1. a-InGaZnO$_4$ (cooling rate 270 K/ps), O atom (bonded to 2 In and 1 Ga; 3.24 Å from the defect) at an O vacancy (charge +2; the missing O was bonded to 1 In and 2 Ga; nearest metals Ga at 1.6 Å, Ga at 2.1 Å, In at 2.3 Å, In at 3.3 Å and Zn at 3.6 Å): LAK on r2SCAN geometries (remark: such values missed their lab check; a learned potential made the glass; includes a lasting rearrangement of the glass) ¹⁷O NMR quadrupolar coupling parameter C_Q 5.18 MHz